We ran r2SCAN on Rb2H4SeSI2 (Pmm2) and found that its atomic volume is 33.6 Å^3/atom.
We ran PET-OMAD-S (machine-learned potential) on Ga1 In1 Ti2 Zn2 (P-6m2, hexagonal) and found that its lowest ω_opt(Γ) (< 0 if imaginary) is -38.84 cm⁻¹.
When Mo3 Pt1 S7 Te1 (P3m1, trigonal) is calculated with HSE06+D3(BJ) (remark: without LO-TO splitting), the top zone-centre optical mode is 489 cm⁻¹.
When gamma′-Ni3Al (Pm-3m, cubic) (+1.6% isotropic strain within the (001) plane) is calculated with r2SCAN (remark: without LO-TO splitting), the top zone-centre optical mode is 343 cm⁻¹.
When Ag3 Ti1 (P6_3/mmc, hexagonal) (-1% isotropic strain within the (0001) plane) is calculated with PBEsol, the atomic volume is 16.4 Å^3/atom.
When Cd3 S1 Te3 Zn1 (R3m, rhombohedral) (-1.5% isotropic strain within the (11-20) plane) is calculated with HSE06, the atomic volume is 30.6 Å^3/atom.
When ordered MgSe0.5Te0.5 (R-3m, rhombohedral) (+1% uniaxial deformation along [1-100]) is calculated with HSE06, the calculated min. direct gap is 2.046 eV, the total energy per atom referenced to zero strain is 0.646 meV atom⁻¹ and the σ_uniaxial (tensile > 0) is 0.913 GPa.
We ran PBEsol on Br4 Fr2 I1 Sb1 (I4mm, tetragonal) and found that its direction-averaged hole mass mh (harmonic mean) is 1.875 m_e, its Voigt–Reuss–Hill shear modulus is 5.24 GPa, its E_VRH is 13.24 GPa, its C11 is 14.53 GPa and its C12 is 5.12 GPa.
We ran PET-MAD-S 1.6 (machine-learned potential) on Bi2 In2 Sn1 (C2/m, monoclinic) (-0.5% isotropic strain within the (100) plane) (remark: doubtful: it relaxed to a cell whose proportions differ from the given one's by over 8%) and found that its total energy per atom referenced to zero strain is 0.030 meV atom⁻¹ and its avg. in-plane stress (+ = tension) is 0.006 GPa.
When Hf1 In4 Ta1 (P4/mmm, tetragonal) (-1% isotropic strain within the (001) plane) is calculated with rev-vdW-DF2, the atomic volume is 22.3 Å^3/atom.
When Ge3 Y4 Zn1 (P4/mmm, tetragonal) is calculated with PBEsol, the lowest ω_opt(Γ) (< 0 if imaginary) is 68.01 cm⁻¹.
We ran PET-MAD-S 1.6 (machine-learned potential) on Br1 F2 Na1 (P6_3/mmc, hexagonal) (-1% uniaxial deformation along [0001]) and found that its atomic volume is 18.1 Å^3/atom.
When Cl3 Pu1 (P6_3/m, hexagonal) (+4.5% biaxial (0001) strain at constant perpendicular cell length) is calculated with PBEsol, the largest local magnetic moment (spin contribution) is 4.764 μB, the total energy per atom referenced to zero strain is 20.58 meV atom⁻¹ and the avg. in-plane stress (+ = tension) is 2.645 GPa.
When ordered Zr0.5Ti0.5V5 (C2/m, monoclinic) is calculated with HSE06, the atomic volume is 14.2 Å^3/atom.
We ran SevenNet-l3i5 (machine-learned potential) on Al2 Hf1 (Cmmm, orthorhombic) and found that its lowest ω_opt(Γ) (< 0 if imaginary) is 95.24 cm⁻¹.
When K2Li2ZrTe4 (C222) is calculated with rev-vdW-DF2, the calculated min. direct gap is 1.329 eV.
When Cr1 Si2 (Fddd, orthorhombic) (+3% biaxial (001) strain at constant perpendicular cell length) is calculated with GAM, the total energy per atom referenced to zero strain is 36.10 meV atom⁻¹ and the avg. in-plane stress (+ = tension) is 17.43 GPa.
We ran HSE06 on Ag1 N1 Sn1 Sr2 (P4/mmm, tetragonal) and found that its K0 is 50 GPa.
When Ca2 Ni1 Pd1 (Fm-3m, cubic) (in the Ca2PtPd lattice) is calculated with HSE06 (remark: doubtful: the cells may be in different spin or electronic states, so their differences needn't come from the stated change), the near-Fermi-level density of states (DOS, window half-width ≈ 0.2 eV) is 0.330 states/eV per atom.
We ran HSE06 on Au2 Cu1 Pd2 Sn1 (R3m, rhombohedral) (in the Au2CuIn2Sn lattice) (remark: doubtful: a control may not isolate what it is meant to, or may not be quite as described) and found that its near-Fermi-level density of states (DOS, window half-width ≈ 0.2 eV) is 0.339 states/eV per atom.
When Ba1 O5 Si1 Sr2 (Fmmm, orthorhombic) is calculated with SG4, the electron effective mass is 0.41 m_e.
When HfCuRhIn (F-43m) is calculated with HISS, the calculated E_gap is 0.00 eV.
We ran r2SCAN+rVV10 on Hg5 Se2 Te4 Zn1 (P3m1, trigonal) and found that its atomic volume is 31.7 Å^3/atom.
Experimentally, Ba1 O6 Ta2 (tetragonal, P4/mbm) has a band gap of 3.8 eV. When Ba1 O6 Ta2 (P-31m, trigonal) is calculated with DD-r2SCANH, the calculated min. direct gap is 7.106 eV.
We ran r2SCAN on Au1 Cs1 F4 Rb2 (Imm2, orthorhombic) and found that its lowest ω_opt(Γ) (< 0 if imaginary) is -179.7 cm⁻¹, its average electronic part of the relative permittivity is 2.572 and its n_avg (long-wavelength limit, mean over directions) is 1.604.
When As3 Ba4 Bi1 In1 Tl3 (Cm, monoclinic) is calculated with MACE-MPA-0+D3(BJ) (machine-learned potential), the atomic volume is 34.5 Å^3/atom.
When B1 Li1 S2 (I-42d, tetragonal) is calculated with PBEsol, the lowest ω_opt(Γ) (< 0 if imaginary) is 153.0 cm⁻¹, the average electronic part of the relative permittivity is 5.583, the n_avg (long-wavelength limit, mean over directions) is 2.363 and the birefringence Δn (ne − no) is 0.007.
We ran PET-MAD-S 1.6 (machine-learned potential) on In1 Mg7 (Fm-3m, cubic) and found that its atomic volume is 22.7 Å^3/atom.
When ZnMoN2 (P63/mmc) is calculated with AM05, the C33 is 478.9 GPa, the C44 is 62.89 GPa, the Poisson's ratio (Voigt–Reuss–Hill average) is 0.317, the longitudinal sound velocity vl (polycrystalline) is 7.261 km s⁻¹, the polycrystalline transverse sound velocity is 3.761 km s⁻¹ and the elastic Debye temperature θD is 589.4 K.
We ran PBEsol on Mg2 Se4 Te1 Zn3 (Imm2, orthorhombic) and found that its lowest ω_opt(Γ) (< 0 if imaginary) is 41.11 cm⁻¹.
We ran PBEsol on Cu1 Hf1 Rh1 Si2 (I-4m2, tetragonal) and found that its formation energy from the elements is -0.72 eV per atom.
When Cd2 Pd1 (P-3m1, trigonal) is calculated with PBEsol, the near-Fermi-level density of states (DOS, window half-width ≈ 0.2 eV) is 0.367 states/eV per atom, the mean magnitude of the group velocity on the Fermi surface is 8.385 10⁵ m/s, the Voigt–Reuss–Hill shear modulus is 19.29 GPa, the E_VRH is 53.98 GPa, the C11 is 112.7 GPa and the C12 is 76.99 GPa.